First-principles data

We ran TASK on S$_{12}$WY$_6$ [R-3, no. 148] (-2.4% biaxial strain in the (0001) plane, other dimensions held) and found that its hole mass (harmonic mean over directions) is 0.682 m_e.
When Hf$_3$O$_8$Zr [I-42m, no. 121] (+2% biaxial strain in the (001) plane) is calculated with r²SCAN (remark: doubtful: two programs disagree under PBEsol), the hole mass (harmonic mean over directions) is 1.449 m_e.
We ran LDA+U on CdO$_3$Zr [R-3, no. 148] (remark: doubtful) and found that its hole mass (harmonic mean over directions) is 1.724 m_e.
When C$_{26}$H$_{26}$Br$_2$N$_2$Te$_3$ [P-1, no. 2] is calculated with r2SCAN+D3(BJ) (remark: doubtful), the hole mass (harmonic mean over directions) is 3.903 m_e.